In4SeS4 in C2/m, #12 / DFT (r2SCAN) / mean distance between the indium site and the 6 closest atoms: 2.748 Å